Relaxed structures from a DFT study of these cases:
- an O vacancy with added 2 Cl near the interface of amorphous SiO2 on amorphous InGaZnO4
- an O vacancy near the interface of amorphous SiO2 on amorphous InGaZnO4

They can include metastable forms and reference structures, such as a clean host or a free molecule. Learned potentials proposed many of the starting structures, and made any amorphous part.

A periodic cell (Cl2Ga20In20O149Si35Zn20, charge +3, net moment 1 μB), relaxed in r2SCAN:
246
Lattice="11 0 0 0 11 0 0 0 26.3236" pbc="T T T"
Si 9.315 10.083 0.135
O 7.623 9.967 0.197
O 4.694 10.238 0.193
O 6.723 1.878 0.422
O 1.566 7.441 0.517
O 9.763 0.54 0.555
Zn 8.824 2.137 0.627
O 4.657 3.747 0.597
Zn 0.475 5.76 0.563
Ga 6.27 0.145 0.722
O 2.161 2.477 0.731
O 2.011 10.368 0.799
In 5.43 5.789 0.918
O 9.566 5.961 1.02
O 6.665 7.461 1.171
O 10.007 9.015 1.174
Ga 0.92 8.733 1.845
Zn 3.013 3.868 1.944
In 8.659 7.537 1.895
In 1.828 0.988 2.159
O 9.042 3.2 2.224
O 1.081 4.719 2.191
Zn 4.559 9.419 2.541
O 6.043 10.819 2.498
O 4.304 5.434 2.667
O 2.712 8.471 2.805
Ga 10.7 3.62 2.856
O 10.974 7.482 3.065
O 6.011 2.87 3.165
O 0.705 10.239 3.153
O 3.469 10.956 3.257
O 0.456 2.027 3.361
O 3.15 2.563 3.437
Zn 7.848 2.479 3.511
Zn 3.678 7.017 3.695
O 8.188 8.566 3.66
Ga 5.549 4.538 3.759
Zn 7.359 10.267 3.84
In 4.984 1.239 3.935
O 7.01 5.666 3.89
Zn 0.828 5.921 3.857
Ga 2.249 9.849 4.117
O 5.144 8.286 4.192
O 8.507 0.797 4.275
O 10.374 4.549 4.484
In 10.636 0.591 4.647
Zn 6.845 7.443 4.814
In 9.997 8.206 4.761
O 2.433 6.172 4.925
Ga 2.53 2.228 5.139
O 6.1 10.873 5.229
In 8.415 4.969 5.312
O 1.756 0.566 5.387
O 4.773 4.607 5.428
O 7.316 3.167 5.566
O 2.722 9.031 5.675
O 8.615 6.984 5.834
O 10.601 9.846 5.798
O 4.248 1.914 5.891
Zn 4.943 9.325 5.891
O 0.229 7.022 6.08
Ga 3.152 4.973 6.242
O 10.119 1.854 6.302
O 1.851 3.574 6.265
Zn 10.854 3.665 6.286
In 7.954 1.258 6.376
Ga 1.95 7.53 6.459
Ga 5.632 3.5 6.68
O 6.171 7.971 6.83
O 9.426 4.776 7.236
In 1.955 10.5 7.225
O 3.192 6.436 7.387
Ga 9.998 6.631 7.44
O 4.282 10.173 7.513
O 8.119 10.486 7.465
Ga 4.485 1.001 7.611
O 6.139 1.832 7.569
Zn 9.988 9.809 7.645
O 6.514 4.909 7.655
O 3.982 3.9 7.88
Ga 7.47 8.791 7.866
Zn 5.309 6.6 7.995
O 1.599 8.616 8.118
O 2.728 1.26 8.22
Zn 10.374 1.66 8.318
O 9.175 8.088 8.281
O 8.494 2.239 8.44
Ga 2.377 3.051 8.438
Ga 7.947 4.05 8.517
O 0.286 10.969 8.475
O 0.395 6.139 8.694
O 0.54 3.237 8.757
Ga 6.824 1.447 9.334
In 2.252 6.996 9.36
O 4.338 7.688 9.406
O 5.026 0.738 9.642
Ga 10.788 4.698 9.629
O 6.833 9.052 9.595
In 4.774 9.656 9.704
Zn 4.85 4.165 9.793
O 8.939 4.942 9.824
O 6.623 3.276 9.934
Zn 0.916 9.671 9.983
O 3.104 3.087 10.246
O 6.255 6.073 10.43
O 3.449 5.62 10.51
O 2.828 10.139 10.704
O 7.676 0.661 10.782
In 3.095 1.155 10.877
Ga 7.988 6.102 10.901
In 8.364 9.596 10.892
O 10.306 10.326 10.887
Ga 4.751 6.846 11.136
O 1.404 8.032 11.085
O 0.498 5 11.3
O 9.704 2.541 11.578
Zn 2.381 4.329 11.555
O 9.051 7.416 11.552
In 7.67 2.594 11.713
Ga 10.506 0.902 11.81
O 1.224 1.57 11.95
O 4.745 8.527 11.994
O 5.751 2.261 12.419
In 0.191 6.923 12.363
Zn 10.76 3.829 12.71
In 2.7 9.037 12.717
Cl 4.957 4.22 12.771
Cl 7.885 4.827 12.818
O 7.6 9.389 12.834
O 3.572 0.905 12.971
O 4.354 5.891 13.045
O 9.835 0.086 13.443
Si 5.048 1.289 13.533
O 2.179 4.386 13.472
O 2.11 7.085 13.539
Zn 8.536 7.828 13.532
Ga 5.778 9.048 13.503
O 10.421 5.519 13.747
O 10.405 8.421 13.681
O 5.957 10.96 13.656
Zn 7.888 0.133 13.804
O 1.298 10.293 13.804
In 1.77 1.543 14.006
Si 2.912 5.739 13.985
O 10.83 2.562 14.18
Si 10.755 9.911 14.171
O 6.64 7.567 14.325
O 8.084 2.074 14.451
O 4.097 9.191 14.504
O 4.932 2.068 14.911
Si 9.549 2.507 15.144
Si 9.871 5.467 15.258
O 8.686 6.596 15.412
In 6.484 3.206 15.452
O 3.399 5.679 15.527
O 9.179 4.024 15.632
O 6.417 5.162 15.58
Si 7.029 6.621 15.601
O 10.312 10.02 15.735
O 2.094 1.957 15.928
Si 4.069 9.643 16.082
O 0.114 5.691 16.226
O 5.407 10.53 16.336
O 9.828 1.533 16.391
O 2.762 10.49 16.481
O 7.908 10.823 16.555
Si 9.525 10.982 16.767
O 4.48 3.731 17.018
Si 3.609 5.124 17.037
O 6.64 7.366 16.973
Si 2.442 0.96 17.125
O 4.199 8.396 17.08
Si 6.501 0.178 17.295
O 6.279 1.851 17.322
O 2.15 4.884 17.697
Si 0.632 5.469 17.73
Si 5.284 7.489 17.862
O 3.751 1.404 18.015
Si 4.885 2.521 18.017
O 4.515 6.074 17.988
O 1.245 0.89 18.192
O 9.944 10.676 18.278
O 0.605 6.952 18.368
O 10.634 4.475 18.527
O 6.413 10.682 18.817
Si 10.948 0.664 19.11
O 10.084 2.013 19.338
O 5.802 8.136 19.258
O 5.342 3.073 19.447
O 2.624 8.041 19.686
Si 10.37 3.523 19.813
Si 1.162 7.351 19.817
Si 5.862 9.626 19.932
O 3.14 4.039 20.432
O 4.33 9.935 20.353
O 0.388 0.024 20.505
O 0.184 8.396 20.563
O 0.692 3.45 20.725
Si 4.707 3.853 20.718
O 9.138 4.087 20.723
O 1.301 5.992 20.67
O 5.318 5.341 20.902
Si 3.354 8.786 20.934
Si 1.785 4.537 21.141
O 6.723 9.746 21.28
Si 0.653 9.713 21.398
O 4.117 7.638 21.796
O 2.213 9.528 21.801
O 4.941 2.983 22.05
Si 5.069 6.378 22.124
Si 8.833 3.941 22.306
O 6.53 6.938 22.473
O 7.521 3.044 22.55
O 1.968 4.63 22.732
O 10.845 9.854 22.763
Si 6.751 10.351 22.805
O 6.072 0.817 22.871
O 8.945 8.036 22.885
Si 6.103 2.412 23.014
O 10.157 3.359 23.026
O 8.592 5.388 23.07
O 8.329 10.596 23.116
Si 7.912 6.868 23.259
O 4.42 5.52 23.368
Si 9.45 9.489 23.437
Si 2.971 4.997 23.925
O 6.071 9.377 23.883
O 5.767 2.856 24.539
Si 10.589 3.376 24.589
O 0.762 2.293 24.823
O 3.015 3.634 24.817
O 2.391 6.276 24.751
O 7.634 6.914 24.871
O 9.711 9.467 25.023
O 2.841 9.035 25.081
O 3.007 0.864 25.165
O 10.919 4.873 25.179
Si 2.267 2.317 25.434
O 9.159 3.113 25.359
In 8.731 5.222 25.631
In 6.22 8.416 25.645
Si 2.772 7.524 25.71
Si 3.119 10.412 25.921
Si 5.951 3.196 26.104
O 4.331 7.259 26.195
O 6.896 4.525 26.32

A periodic cell (Cl2Ga20In20O149Si35Zn20, charge +1, net moment 1 μB), relaxed in r2SCAN:
246
Lattice="11 0 0 0 11 0 0 0 26.3236" pbc="T T T"
Si 9.327 10.079 0.123
O 4.752 10.284 0.064
O 7.635 9.987 0.184
O 9.801 0.546 0.442
O 6.742 1.896 0.407
O 1.559 7.474 0.5
Zn 8.855 2.132 0.593
O 4.656 3.75 0.583
Zn 0.482 5.779 0.566
Ga 6.278 0.164 0.717
O 2.159 2.498 0.721
O 2.091 10.42 0.793
In 5.422 5.806 0.939
O 9.584 6.002 1.009
O 6.682 7.461 1.149
O 10.006 9.034 1.186
In 8.665 7.545 1.924
Ga 0.909 8.724 1.881
Zn 3.004 3.886 1.955
In 1.873 1.002 2.174
O 9.061 3.233 2.157
O 1.083 4.738 2.181
O 6.031 10.812 2.478
Zn 4.586 9.401 2.64
O 4.282 5.425 2.664
Ga 10.701 3.623 2.836
O 2.677 8.467 2.814
O 6.005 2.873 3.147
O 10.943 7.484 3.078
O 0.709 10.26 3.131
O 3.486 10.946 3.305
O 0.478 2.046 3.353
Zn 7.854 2.489 3.428
O 3.153 2.554 3.423
Zn 3.654 7.013 3.716
O 8.159 8.56 3.675
Ga 5.542 4.535 3.761
Zn 7.386 10.297 3.814
O 7 5.666 3.868
Zn 0.8 5.921 3.872
In 5.007 1.241 3.968
Ga 2.231 9.851 4.13
O 8.548 0.83 4.185
O 5.115 8.259 4.197
O 10.36 4.545 4.468
In 10.622 0.607 4.63
Zn 6.819 7.441 4.82
In 9.963 8.199 4.786
O 2.406 6.16 4.931
Ga 2.504 2.226 5.123
O 6.161 10.938 5.248
In 8.397 4.954 5.296
O 1.726 0.571 5.392
O 4.753 4.611 5.428
O 7.278 3.171 5.573
O 2.648 9.032 5.688
O 10.534 9.863 5.791
O 4.211 1.92 5.897
O 8.6 6.961 5.851
Zn 5.005 9.38 5.89
O 0.207 7.015 6.095
Ga 3.125 4.961 6.243
In 7.876 1.201 6.291
O 10.066 1.851 6.288
O 1.819 3.568 6.254
Zn 10.822 3.646 6.271
Ga 1.925 7.528 6.47
Ga 5.62 3.5 6.677
O 6.17 7.977 6.831
O 9.403 4.763 7.244
In 1.946 10.496 7.232
O 3.168 6.429 7.389
Ga 9.969 6.622 7.447
O 4.221 10.179 7.526
O 8.076 10.511 7.536
Ga 4.455 1.004 7.613
O 6.108 1.831 7.564
Zn 9.956 9.83 7.645
O 6.479 4.908 7.677
O 3.947 3.906 7.88
Zn 5.273 6.605 7.943
Ga 7.458 8.782 7.876
O 1.579 8.605 8.151
O 2.71 1.264 8.261
Zn 10.335 1.65 8.285
O 9.165 8.091 8.298
O 8.467 2.233 8.449
Ga 2.353 3.054 8.451
Ga 7.936 4.041 8.496
O 0.272 10.97 8.474
O 0.363 6.132 8.718
O 0.517 3.218 8.771
Ga 6.833 1.418 9.302
In 2.239 6.97 9.366
O 4.334 7.668 9.4
Ga 10.772 4.676 9.637
O 6.803 9.013 9.606
In 4.745 9.654 9.646
O 5.03 0.734 9.659
Zn 4.839 4.172 9.768
O 8.919 4.898 9.85
O 6.592 3.258 9.926
Zn 0.914 9.644 9.957
O 3.1 3.093 10.263
O 3.449 5.62 10.55
O 6.257 6.038 10.485
O 2.823 10.122 10.71
O 7.681 0.652 10.784
In 3.096 1.143 10.847
In 8.361 9.588 10.845
Ga 7.993 6.088 10.907
O 10.316 10.287 10.905
Ga 4.758 6.856 11.116
O 1.406 8.011 11.103
O 0.491 4.979 11.314
O 9.71 2.52 11.599
In 7.674 2.611 11.646
Zn 2.379 4.321 11.575
O 9.069 7.386 11.567
Ga 10.512 0.879 11.79
O 1.227 1.552 11.953
O 4.734 8.5 12.019
In 0.182 6.906 12.362
O 5.82 2.277 12.511
Zn 10.756 3.807 12.717
In 2.69 9.015 12.697
Cl 4.967 4.243 12.845
Cl 7.905 4.798 12.848
O 7.588 9.379 12.796
O 3.587 0.924 12.963
O 4.347 5.889 13.106
O 9.845 0.08 13.451
O 2.179 4.372 13.499
Zn 8.537 7.838 13.507
Ga 5.783 9.034 13.496
Si 5.057 1.279 13.55
O 2.091 7.075 13.571
Zn 7.891 0.149 13.7
O 10.401 8.409 13.702
O 5.959 10.944 13.676
O 10.43 5.502 13.763
O 1.306 10.279 13.824
In 1.777 1.53 13.997
Si 2.894 5.732 14.011
O 10.843 2.554 14.206
Si 10.759 9.902 14.178
O 6.678 7.567 14.345
O 8.101 2.049 14.488
O 4.109 9.176 14.519
O 4.925 2.03 14.95
Si 9.562 2.491 15.167
Si 9.885 5.45 15.271
In 6.485 3.215 15.359
O 8.71 6.577 15.461
O 6.428 5.161 15.63
O 3.374 5.685 15.562
Si 7.057 6.616 15.619
O 9.199 4.009 15.66
O 10.325 10.011 15.748
O 2.092 1.935 15.933
Si 4.087 9.633 16.087
O 0.143 5.673 16.227
O 9.852 1.522 16.419
O 5.423 10.517 16.355
O 2.78 10.475 16.502
O 7.927 10.808 16.602
Si 9.541 10.971 16.779
O 4.471 3.733 17.025
O 6.658 7.367 16.989
Si 2.462 0.95 17.128
Si 3.614 5.128 17.06
O 4.209 8.387 17.092
Si 6.513 0.186 17.3
O 6.296 1.854 17.317
O 2.16 4.895 17.743
Si 0.64 5.469 17.735
Si 5.3 7.488 17.87
O 3.772 1.401 18.012
Si 4.907 2.52 18
O 4.53 6.074 18.009
O 1.281 0.879 18.22
O 9.979 10.658 18.289
O 0.592 6.96 18.364
O 10.637 4.476 18.527
O 6.412 10.7 18.828
Si 10.972 0.653 19.116
O 10.108 2.004 19.338
O 5.813 8.144 19.266
O 5.354 3.068 19.438
O 2.622 8.064 19.667
Si 10.379 3.517 19.808
Si 1.168 7.359 19.805
Si 5.873 9.636 19.935
O 3.151 4.019 20.439
O 4.34 9.938 20.364
O 0.394 0.02 20.523
O 1.33 5.995 20.643
O 0.19 8.392 20.567
O 0.702 3.459 20.719
Si 4.721 3.837 20.714
O 9.136 4.072 20.703
O 5.325 5.327 20.894
Si 3.36 8.785 20.925
Si 1.799 4.541 21.136
O 6.746 9.764 21.27
Si 0.661 9.705 21.41
O 4.111 7.621 21.769
O 2.223 9.521 21.801
O 4.96 2.964 22.041
Si 5.074 6.371 22.111
Si 8.839 3.945 22.294
O 6.532 6.943 22.439
O 7.537 3.032 22.537
O 1.971 4.66 22.723
O 8.943 8.033 22.849
O 10.86 9.832 22.779
Si 6.778 10.348 22.805
O 6.094 0.812 22.89
Si 6.12 2.409 23.022
O 10.174 3.385 23.004
O 8.585 5.397 23.016
O 8.358 10.596 23.11
Si 7.908 6.869 23.241
O 4.425 5.521 23.355
Si 9.456 9.466 23.441
Si 2.968 5.03 23.925
O 6.112 9.341 23.851
O 5.779 2.874 24.532
Si 10.589 3.415 24.577
O 2.4 6.329 24.719
O 0.762 2.33 24.804
O 3.008 3.672 24.813
O 7.63 6.911 24.845
O 9.698 9.399 25.022
O 3.009 0.905 25.12
O 2.846 9.07 25.062
O 10.927 4.906 25.163
O 9.151 3.148 25.322
Si 2.263 2.347 25.43
In 8.73 5.242 25.661
Si 2.772 7.564 25.706
In 6.22 8.441 25.657
Si 3.155 10.457 25.889
Si 5.957 3.212 26.106
O 4.325 7.281 26.193
O 6.888 4.55 26.314

A periodic cell (Cl2Ga20In20O149Si35Zn20, charge +2), relaxed in r2SCAN:
246
Lattice="11 0 0 0 11 0 0 0 26.3236" pbc="T T T"
Si 9.327 10.078 0.118
O 4.746 10.268 0.095
O 7.634 9.973 0.202
O 9.801 0.543 0.449
O 6.746 1.887 0.447
O 1.573 7.467 0.51
Zn 8.86 2.13 0.599
O 4.66 3.743 0.604
Zn 0.476 5.785 0.557
Ga 6.28 0.152 0.727
O 2.166 2.488 0.739
O 2.083 10.396 0.812
In 5.427 5.8 0.915
O 9.573 6.01 1.001
O 6.667 7.467 1.154
O 10.021 9.039 1.183
Zn 3.022 3.886 1.947
In 8.656 7.565 1.889
Ga 0.934 8.747 1.862
In 1.88 0.998 2.184
O 9.091 3.226 2.17
O 1.097 4.743 2.179
O 6.033 10.816 2.495
O 4.308 5.443 2.664
Zn 4.592 9.412 2.65
Ga 10.726 3.628 2.844
O 2.711 8.481 2.825
O 10.983 7.501 3.072
O 0.726 10.271 3.146
O 6.022 2.881 3.164
O 3.489 10.961 3.331
O 0.517 2.065 3.394
Zn 7.871 2.495 3.424
O 3.181 2.577 3.436
Zn 3.686 7.024 3.72
O 8.177 8.573 3.655
Ga 5.559 4.551 3.755
Zn 0.838 5.936 3.844
Zn 7.401 10.308 3.818
O 7.02 5.676 3.872
In 5.019 1.25 3.974
Ga 2.242 9.848 4.144
O 8.567 0.839 4.19
O 5.136 8.279 4.233
O 10.387 4.561 4.474
In 10.64 0.622 4.649
Zn 6.844 7.46 4.818
In 9.98 8.206 4.76
O 2.426 6.18 4.926
Ga 2.52 2.244 5.123
In 8.423 4.974 5.289
O 6.184 10.958 5.262
O 1.741 0.597 5.42
O 4.779 4.644 5.428
O 7.307 3.188 5.566
O 2.656 9.044 5.713
O 8.61 6.981 5.834
O 10.557 9.862 5.774
O 4.232 1.952 5.904
Zn 5.023 9.396 5.921
O 0.205 7.04 6.1
Ga 3.158 5.007 6.245
In 7.886 1.226 6.285
O 10.066 1.88 6.298
O 1.854 3.586 6.285
Zn 10.845 3.666 6.272
Ga 1.914 7.544 6.486
Ga 5.651 3.528 6.662
O 6.224 8.029 6.868
O 9.433 4.795 7.231
In 1.981 10.521 7.248
O 3.064 6.415 7.429
Ga 9.985 6.649 7.455
O 4.235 10.245 7.532
O 8.166 10.56 7.511
Ga 4.466 1.071 7.627
O 6.137 1.871 7.573
O 6.558 4.918 7.639
Zn 10.023 9.823 7.635
O 3.992 3.919 7.872
Ga 7.496 8.881 7.884
Zn 5.588 6.638 8.111
O 1.562 8.649 8.181
O 2.709 1.315 8.276
Zn 10.327 1.666 8.293
O 9.17 8.113 8.302
Ga 2.339 3.11 8.376
O 0.296 0.011 8.457
O 8.474 2.279 8.499
Ga 7.994 4.081 8.493
O 0.512 3.258 8.74
O 0.374 6.19 8.755
Ga 6.816 1.525 9.341
O 4.343 7.776 9.308
In 2.277 7.014 9.37
O 6.81 9.178 9.593
O 5 0.846 9.663
Zn 4.785 4.146 9.748
Ga 10.824 4.707 9.652
In 4.739 9.765 9.667
O 8.978 4.949 9.827
O 6.557 3.348 9.976
Zn 0.892 9.685 9.968
O 3.039 3.187 10.234
O 6.415 6.319 10.163
O 3.598 5.696 10.582
O 2.795 10.181 10.681
O 7.599 0.747 10.843
In 2.975 1.216 10.783
Ga 8.089 6.206 10.815
O 10.277 10.382 10.844
In 8.334 9.705 10.884
Ga 4.902 7.007 10.952
O 1.443 8.037 11.144
O 0.54 5.01 11.327
O 9.642 2.581 11.632
Zn 2.433 4.416 11.593
O 9.104 7.507 11.552
In 7.602 2.685 11.742
Ga 10.457 0.936 11.822
O 1.166 1.584 11.926
O 4.783 8.654 11.907
In 0.175 6.914 12.379
Cl 7.825 4.978 12.735
In 2.698 9.025 12.66
O 3.585 1.19 12.838
Zn 10.751 3.808 12.75
O 7.585 9.457 12.836
O 5.918 2.651 12.91
O 3.985 4.87 13.214
Cl 5.088 6.122 13.258
O 9.822 0.046 13.418
O 5.906 0.09 13.534
O 2.079 6.75 13.499
Zn 8.559 7.915 13.534
Ga 5.781 9.186 13.456
Si 5.012 1.45 13.552
O 1.855 4.019 13.572
O 10.434 8.413 13.734
Zn 7.866 0.211 13.79
O 10.37 5.506 13.762
O 1.333 10.28 13.75
In 1.789 1.733 13.975
Si 2.614 5.36 14.126
O 10.742 2.486 14.211
Si 10.796 9.931 14.161
O 6.72 7.672 14.386
O 4.093 9.208 14.427
O 8.061 2.046 14.548
O 4.754 2.001 15.036
Si 9.511 2.495 15.225
In 6.356 3.236 15.194
Si 9.863 5.448 15.288
O 8.719 6.603 15.503
O 6.436 5.175 15.558
O 3.176 5.491 15.623
Si 7.069 6.633 15.636
O 9.158 4.025 15.664
O 10.388 10.077 15.733
O 2.009 1.936 15.957
Si 4.08 9.635 16.023
O 0.154 5.609 16.224
O 5.456 10.465 16.26
O 2.784 10.478 16.439
O 9.802 1.547 16.49
O 7.937 10.762 16.549
Si 9.545 10.972 16.782
O 6.621 7.315 17.018
O 4.191 8.355 16.984
Si 2.437 0.93 17.115
O 4.469 3.711 17.086
Si 3.526 5.036 17.143
Si 6.515 0.145 17.251
O 6.284 1.797 17.296
O 2.088 4.793 17.847
Si 0.585 5.414 17.765
Si 5.232 7.465 17.845
O 3.757 1.358 17.993
Si 4.917 2.454 18.005
O 4.425 6.074 17.995
O 1.271 0.808 18.218
O 9.955 10.625 18.291
O 0.562 6.915 18.366
O 10.541 4.452 18.534
O 6.39 10.631 18.768
Si 10.961 0.61 19.123
O 5.721 8.119 19.245
O 10.104 1.963 19.356
O 5.349 2.977 19.462
O 2.598 8.067 19.634
Si 10.337 3.483 19.821
Si 1.16 7.332 19.797
Si 5.835 9.613 19.907
O 4.312 9.937 20.354
O 3.14 3.946 20.456
O 0.379 10.975 20.53
O 1.372 5.977 20.636
O 0.174 8.346 20.573
O 0.672 3.46 20.712
Si 4.713 3.775 20.72
O 9.098 4.023 20.73
O 5.304 5.277 20.874
Si 3.344 8.765 20.903
Si 1.795 4.51 21.133
O 6.717 9.74 21.241
Si 0.648 9.66 21.414
O 4.107 7.591 21.727
O 2.211 9.475 21.804
O 4.957 2.939 22.07
Si 5.059 6.337 22.08
Si 8.825 3.906 22.322
O 6.522 6.899 22.413
O 7.534 2.986 22.588
O 1.954 4.628 22.726
O 10.852 9.787 22.786
Si 6.761 10.314 22.78
O 6.075 0.774 22.899
O 8.929 7.993 22.859
Si 6.109 2.369 23.046
O 10.174 3.364 23.019
O 8.567 5.358 23.056
O 8.342 10.557 23.08
Si 7.882 6.836 23.239
O 4.408 5.507 23.339
Si 9.44 9.433 23.432
O 6.101 9.304 23.831
Si 2.957 5.013 23.917
O 5.764 2.824 24.563
Si 10.592 3.402 24.589
O 2.392 6.313 24.72
O 0.761 2.317 24.831
O 3.005 3.666 24.829
O 7.593 6.89 24.845
O 9.671 9.389 25.019
O 3.008 0.892 25.148
O 2.846 9.061 25.07
O 10.927 4.897 25.173
O 9.152 3.143 25.336
Si 2.265 2.339 25.443
In 8.727 5.236 25.643
In 6.213 8.433 25.644
Si 2.773 7.549 25.699
Si 3.151 10.441 25.904
Si 5.958 3.193 26.123
O 4.329 7.267 26.181
O 6.891 4.532 26.321

A periodic cell (Cl2Ga20In20O149Si35Zn20, charge +1, net moment 1 μB), relaxed in r2SCAN:
246
Lattice="11 0 0 0 11 0 0 0 26.3236" pbc="T T T"
O 6.884 4.491 0.004
Si 9.334 9.995 0.138
O 4.752 10.224 0.098
O 7.638 9.889 0.175
O 6.743 1.82 0.356
O 9.791 0.463 0.468
O 1.536 7.417 0.517
Zn 8.859 2.06 0.575
O 4.651 3.673 0.583
Zn 0.443 5.713 0.631
Ga 6.31 0.096 0.712
O 2.165 2.431 0.749
O 2.11 10.366 0.807
In 5.382 5.737 0.878
O 9.527 5.946 1.001
O 6.571 7.441 1.183
O 9.987 8.955 1.232
In 8.574 7.491 1.856
Ga 0.949 8.628 1.911
Zn 3.018 3.798 1.977
In 1.94 0.921 2.206
O 9.103 3.083 2.178
O 1.092 4.635 2.216
O 6.118 10.71 2.475
Zn 4.67 9.29 2.614
O 4.33 5.322 2.653
O 2.763 8.372 2.815
Ga 10.726 3.486 2.873
O 6.07 2.737 3.058
O 0.066 7.358 3.086
O 0.814 10.168 3.128
O 3.572 10.849 3.305
O 0.554 1.936 3.424
Zn 7.935 2.296 3.46
O 3.23 2.471 3.475
Ga 5.594 4.386 3.696
Zn 3.741 6.915 3.692
O 8.194 8.392 3.694
Zn 7.454 10.153 3.825
O 7.044 5.502 3.944
Zn 0.85 5.769 3.938
In 5.103 1.134 3.954
Ga 2.328 9.742 4.145
O 8.684 0.608 4.184
O 5.209 8.143 4.175
O 10.358 4.397 4.488
In 10.735 0.417 4.654
In 10.003 8.023 4.74
Zn 6.86 7.287 4.833
O 2.544 6.034 4.947
Ga 2.644 2.114 5.188
O 6.215 10.813 5.234
O 1.876 0.452 5.429
O 7.354 2.785 5.406
O 4.845 4.391 5.383
In 8.287 4.712 5.465
O 2.875 8.902 5.68
O 10.924 9.57 5.682
O 8.688 6.772 5.863
Zn 5.04 9.345 5.853
O 4.356 1.776 5.96
O 0.318 6.745 6.003
Zn 10.92 3.436 6.16
In 8.011 0.986 6.334
O 10.207 1.64 6.327
O 1.948 3.465 6.337
Ga 3.311 4.865 6.276
Ga 2.006 7.396 6.378
Ga 5.729 3.21 6.597
O 6.198 7.992 6.839
O 8.494 10.1 7.027
O 9.586 4.498 7.201
O 6.874 4.511 7.322
Ga 10.041 6.335 7.259
In 2.141 10.363 7.255
O 3.174 6.326 7.458
Zn 10.313 9.489 7.54
O 6.265 1.57 7.655
O 4.287 10.075 7.668
Ga 4.562 0.897 7.769
O 4.117 3.79 7.848
O 1.456 8.426 7.923
Ga 7.515 8.812 7.864
Zn 4.904 7.126 7.972
O 2.8 1.23 8.308
Zn 10.473 1.454 8.335
O 9.192 7.86 8.27
Ga 2.427 3.022 8.402
O 0.449 10.793 8.418
O 8.601 1.95 8.529
Ga 8.066 3.795 8.52
O 0.606 3.104 8.857
O 0.024 6.132 8.977
O 6.987 9.799 9.406
Ga 6.928 1.288 9.514
In 1.957 7.161 9.478
Cl 6.833 6.839 9.619
O 4.115 7.805 9.604
Zn 4.951 3.989 9.66
O 5.044 0.791 9.838
O 8.936 4.874 9.802
Ga 9.222 6.734 9.818
O 6.735 3.179 9.851
Ga 10.718 4.343 9.878
In 4.79 9.702 9.96
O 3.148 3.273 10.231
Zn 0.92 10.039 10.212
O 10.256 10.873 10.681
O 5.443 5.429 10.797
O 2.806 6.022 10.925
O 2.825 10.331 10.854
In 3.143 1.342 10.961
In 8.484 9.808 10.956
O 7.688 0.881 11.199
O 1.252 8.356 11.166
O 9.371 7.79 11.258
O 9.744 2.919 11.405
O 0.371 5.119 11.421
Ga 4.387 6.795 11.437
Zn 2.228 4.335 11.589
Ga 10.501 1.278 11.847
In 7.66 3.015 11.78
O 1.243 1.904 11.955
O 4.685 8.594 12.071
In 0.149 7.11 12.434
O 5.668 2.767 12.484
Cl 7.565 5.344 12.729
O 7.469 9.467 12.745
Zn 10.563 4.103 12.844
In 2.617 9.173 12.805
O 3.546 1.275 13.04
O 4.322 5.872 13.24
O 9.79 0.233 13.28
Zn 7.78 0.445 13.31
O 5.857 0.248 13.6
Si 5.045 1.664 13.563
O 2.206 4.347 13.553
O 2.019 7.115 13.57
Ga 5.688 9.303 13.567
Zn 8.419 8.084 13.739
O 10.269 8.612 13.688
O 1.233 10.434 13.744
O 10.216 5.783 13.787
O 8.112 2.315 13.926
In 1.823 2.127 14.029
Si 2.867 5.793 14.029
In 5.609 4.362 14.115
Si 10.693 10.124 14.107
O 10.732 2.738 14.168
O 3.986 9.368 14.523
O 6.574 7.966 14.568
O 4.934 2.565 14.879
Si 9.308 2.685 14.98
Si 9.681 5.633 15.308
O 9.002 4.187 15.526
O 3.224 5.743 15.605
O 8.556 6.806 15.553
O 6.226 5.468 15.651
O 10.233 10.261 15.654
Si 6.896 6.888 15.761
O 2.017 2.161 15.999
Si 3.96 9.811 16.114
O 9.469 1.702 16.242
O 10.955 5.799 16.258
O 5.298 10.687 16.299
O 2.65 10.655 16.511
O 7.793 10.784 16.623
Si 9.366 0.147 16.687
O 4.349 3.87 17.102
Si 3.462 5.2 17.122
O 4.096 8.558 17.11
Si 2.397 1.141 17.163
O 6.531 7.522 17.19
Si 6.404 0.264 17.313
O 6.251 1.875 17.395
O 1.985 4.941 17.748
Si 0.493 5.566 17.751
O 3.73 1.534 18.012
Si 4.917 2.631 17.953
Si 5.103 7.616 17.961
O 4.289 6.232 18.058
O 9.912 10.852 18.167
O 1.211 1.093 18.252
O 0.542 7.048 18.4
O 10.467 4.607 18.555
O 6.266 10.659 18.811
Si 10.88 0.777 19.079
O 9.989 2.103 19.36
O 5.346 3.174 19.422
O 5.554 8.192 19.409
O 2.565 8.179 19.736
Si 10.265 3.616 19.816
Si 1.134 7.421 19.841
Si 5.752 9.702 19.999
O 3.086 3.991 20.433
O 0.279 0.045 20.452
O 4.263 10.06 20.541
O 0.115 8.41 20.611
O 0.61 3.547 20.692
Si 4.671 3.889 20.685
O 1.352 6.055 20.667
O 9.059 4.162 20.768
O 5.176 5.418 20.892
Si 3.274 8.88 21.027
Si 1.756 4.566 21.12
O 6.704 9.797 21.296
Si 0.547 9.771 21.393
O 4.008 7.698 21.883
O 2.094 9.606 21.86
O 4.959 3.033 22.023
Si 4.971 6.423 22.14
Si 8.802 3.942 22.346
O 6.461 6.929 22.477
O 7.532 2.989 22.578
O 1.925 4.625 22.718
O 10.701 9.929 22.734
Si 6.667 10.346 22.841
O 6.002 0.82 22.897
O 8.873 8.014 22.887
Si 6.076 2.417 23.006
O 10.16 3.393 23.026
O 8.514 5.368 23.141
Si 7.829 6.86 23.285
O 8.223 10.556 23.27
O 4.361 5.535 23.384
Si 9.377 9.455 23.474
Si 2.909 5.004 23.923
O 5.943 9.341 23.858
O 5.738 2.878 24.522
Si 10.583 3.368 24.596
O 2.317 6.297 24.716
O 0.75 2.276 24.831
O 2.963 3.653 24.834
O 7.554 6.911 24.895
O 9.733 9.329 25.038
O 3.017 0.867 25.14
O 2.829 9.028 25.072
O 10.917 4.849 25.213
O 9.139 3.091 25.324
Si 2.256 2.305 25.448
In 8.71 5.194 25.618
In 6.134 8.414 25.645
Si 2.725 7.517 25.696
Si 3.157 10.412 25.896
Si 5.953 3.15 26.095
O 4.278 7.212 26.172
